Simulation summary

Task: estimate the r2SCAN ΔSCF on r2SCAN+rVV10 geometries result for a C atom (in C2H6In; bonded to 3 H and In; one of 2 alike) of the adsorbed product of the step Si-H* + InMe3 → Si-InMe2* + CH4 on H:Si0.5Ge0.5(100)-(2×1) with both atoms of every dimer singly H-terminated (θ = 0.82 nm⁻²) (remark: not checked against measurements; one random arrangement of the alloy; the product may have lower forms).
Answer: C 1s core-level shift (CLS) referenced to C with 3 H and one In as bonded neighbors in the free TMIn molecule -1.22 eV, initial-state contribution to the C 1s core-level binding-energy shift relative to C bonded to 3 H and In in gaseous InMe3 0.45 eV and core-hole screening contribution to the carbon 1s shift relative to C bonded to 3 H and In in gaseous InMe3 -1.67 eV

Q: What does PBEsol on r2SCAN+rVV10 geometries give for a perovskite (BaZrO3)_8 cell with Y occupying 2 of the Ba positions and 1 more left vacant (lowest-total-energy arrangement found, relaxed lattice and positions, Pmm2, c ≥ b ≥ a in pseudocubic axes) (remark: this method missed its lab check)?
A: The high-frequency dielectric constant along a is 4.77, the bb component of the electronic dielectric tensor is 4.88 and the high-frequency relative permittivity parallel to the c axis is 4.86.

Q: What does HSE06 on r2SCAN geometries give for a Zn atom (bonded to 4 O at 1.93 to 1.98 Å) (the lower in coupling of 2 such) in amorphous In-Ga-Zn oxide (In:Ga:Zn = 1:2:1) (defect-free, quenched sample 7) (remark: such values missed their lab check; a learned potential made the glass)?
A: The C_Q (e²qQ/h) of ⁶⁷Zn is -15.9 MHz.

Q: What does rev-vdW-DF2 give for the reaction Ru(CH2CHCHCH2)(PhEt)* → Ru(CH2CHCCH2)(PhEt)* + H* on Ru(10-15) precovered with 1.2 PhEt per nm² (1.69 nm² cell, PhEt: ethylbenzene) (remark: this method missed its lab check on clean surfaces' barriers; it binds differently on the clean surface)?
A: The change in apparent activation energy relative to the clean surface, both measured from the gas phase is -0.44 eV.

Q: What does r2SCAN+rVV10 give for a normal Si-O bond in the near-interface region of the HfO2/Si(001) stack (0.4 Å into the Si from interface 1, the upper (001) face of Si against HfO2, total charge 0, reaction: Si-O + H2 → Si-H + H-O) (remark: one path at one site in one model; not checked against measurements)?
A: The formation energy of the initial state from the neutral site and gas-phase H2 is 0.30 eV, the energy of the transition state with respect to the neutral site plus free H2 is 2.43 eV and the final-state energy on the reaction path, measured from the unreacted neutral site and isolated H2 is 2.32 eV.

Task: estimate the r2SCAN-D4/SMD//B3LYP-D4 result for the aqueous cleavage of the Si-Si bond of SiHF2-SiH3 (a cluster model of silicon) by water (helped by H3PO4) (3 further explicit waters, etchant at 1 mol/L, an alternative to the lowest path found, associative path) (remark: this method missed its lab check).
Answer: Gibbs free energy barrier at 25 °C (largest rise from the reactants or any preceding minimum) 95.1 kJ mol⁻¹

Q: What does RPBE//rev-vdW-DF2 give for the reaction SiClF3* → SiF3* + Cl* on Si-terminated tetragonal WSi2(112) precovered with 9.6 F per nm² (1.24 nm² cell) (remark: not checked against measurements; the surface itself rearranges; the layer rearranges into a higher form than its reference, and a lower one may exist; an adsorbed state may be short-lived; may include a further rebuilding of the surface)?
A: The energy of reaction with all species adsorbed separately is 0.88 eV.

Q: What does r2SCAN+rVV10 give for one Ar atom in a-GeO2 (at one cell's bottleneck, in a ring of 7 Ge and 7 O atoms, centred 2.11 Å from the nearest atom of the undisturbed glass, closest contact Ar to O 2.73 Å) (remark: not checked against measurements; a learned potential made the glass)?
A: The E_a for permeation (highest transition state on the easiest route through the glass vs. the free gas) is 0.74 eV, the diffusion activation energy E_D (maximum along the most favourable pathway through the glass, measured from the most stable site) is 0.97 eV and the zero-point vibrational energy correction to the permeation barrier height is 0.02 eV.

Task: estimate the r2SCAN molecular dynamics result for one impact of a neutral 25 eV Kr atom on bare Cu(111) (incident along the normal, aimed at a point 0.1 Å from the highest Cu atom, on a line that passes 0.10 Å from Cu at the top and 1.36 Å from Cu 2.1 Å below the top, slab at 0 K, depths below the host's highest atom, negative above it) (remark: one trajectory, not a mean).
Answer: projectile kinetic energy E_k at time 78 fs 0.13 eV, projectile kinetic energy E_k at time 121.3 fs 0.45 eV, projectile kinetic energy E_k at time 206.9 fs 0.73 eV, projectile kinetic energy E_k at time 331.8 fs 0.75 eV, projectile kinetic energy E_k at time 459 fs 0.64 eV and projectile kinetic energy E_k at time 542.7 fs 0.57 eV

Q: What does DFT (r2SCAN) give for hexagonal C1 Si1 (space group P63mc) (6H, relaxed (pure) shear in the (0001)[1-100] system)?
A: The lowest q = 0 optic-mode frequency at shear strain γ = 24.5% (negative for an unstable mode) is 2.79 THz.

Task: estimate the hybrid DFT (HSE06) result for the Ti–vacancy complex (Ti_Mg–Vac_O) in Mg1 O1 (charge -1, spin 3/2, about C4v symmetry, nucleus: O with 6 Mg at 2.06 to 2.15 Å, 3.57 Å from the atom with the most spin, mean of 4 alike).
Answer: p contribution to the site's PAW-sphere spin magnetisation 0.011 electrons

Q: What does r2SCAN+rVV10 give for the band of the O-H stretch of hydrogen-bonded OH bonded to Si (the 2nd highest in wavenumber of 3 such; one mode per cell) at the reacting site before the step O-H* + (O)2Hf(NEtMe)2* → (O)3Hf(NEtMe)* + HNEtMe (earlier: Hf(NEtMe)4 binds at O-H and loses NEtMe as HNEtMe, then the grafted group loses NEtMe as HNEtMe to another O-H) on a-SiO2 surface at a coverage of 4.1 OH/nm² (A_cell = 1.5 nm²) (remark: one small patch, and a learned potential made the glass)?
A: The mean bond distance of the stretching bonds is 0.972 Å, the longitudinal interatomic force constant (Cartesian IFC) of the bond is 44.4 eV/Å² and the d_HB(H···O) is 2.00 Å.

Q: What does LAK with a full core hole on r2SCAN geometries give for an O atom (neighbours Zn at 1.87 Å (which has 3 O), In at 2.17 Å (6 O), In at 2.20 Å (5 O), In at 2.25 Å (5 O); 2.56 Å from the defect) at an O vacancy (charge +2; the missing O was bonded to 2 In, 1 Ga and 1 Zn; nearest metals In at 2.4 Å, In at 2.5 Å, Zn at 2.6 Å, Ga at 2.8 Å and Zn at 2.9 Å) in amorphous In-Ga-Zn oxide (In:Ga:Zn = 2:1:3) (1 eV broadening, energy scale calibrated to ZnO's measured peak) (remark: such values missed their lab check; a learned potential made the glass)?
A: The O K-edge XANES onset energy at σ = 0.25 Mb is 531.99 eV, the centroid energy of the O K-edge absorption spectrum between 528 and 548 eV is 538.47 eV, the O K-edge XAS peak position (1st of 3 peaks) is 533.3 eV, the position of the 2nd of 3 oxygen K-edge absorption peaks is 536.6 eV and the energy of the 3rd of 3 absorption maxima at the oxygen K edge is 540.8 eV.

Task: estimate the ωB97M-V/SMD//B3LYP-D4 result for the aqueous cleavage of the Si-O bond of Si(OH)3-OAl(OH)3⁻ (a cluster model of a silicate of Al) by water (helped by H3PO4) (3 further explicit waters, etchant at 1 mol/L, associative path) (remark: this method missed its lab check; includes the metal's uptake of water; the metal may hold too few waters; forms with a further bridge, which can be much lower, were left out).
Answer: G(reactant complex) − G(separated reactants) at 25 °C -15.1 kJ mol⁻¹, Gibbs free energy of the second intermediate (adduct) relative to the separated reactants at 25 °C 41.6 kJ mol⁻¹ and ΔG(separated reactants → product complex) at 25 °C -4.6 kJ mol⁻¹

Task: estimate the optB88-vdW on rev-vdW-DF2 geometries result for an ordered monolayer of the thiol C10H5F17S (R-SH → RS* + ½ H2, R = 1H,1H,2H,2H-perfluorodecyl) on clean Ti(0001) (2.69 molecules/nm², 1 per cell) (remark: this kind of calculation missed its lab check; r2SCAN+rVV10's magnetism here may be an artefact; such changes were mostly too negative; noisy by about 0.05 eV; without spin, though the layer may be magnetic).
Answer: change in work function after coating (Δφ) -0.88 eV

Q: What does DFT (r2SCAN) give for an O atom (bonded to 3 Ga; 2.63 Å from the defect) at interstitial H (charge -1; as H on metal; nearest metals Ga at 1.5 Å, Zn at 2.1 Å, Ga at 2.7 Å, Zn at 2.9 Å and Ga at 3.1 Å) in amorphous gallium-zinc oxide (1:1 Ga:Zn) (remark: not checked against measurements; a learned potential made the glass; usually not the lowest form at this charge; without the cell's charged background, about 0.2 eV higher per unit of positive charge; with the core hole its sign may differ)?
A: The ΔE_B(O 1s, initial state) with respect to the pristine-film O average is -0.35 eV and the initial-state oxygen 1s core-electron binding energy minus that of the same atom without the defect is -0.67 eV.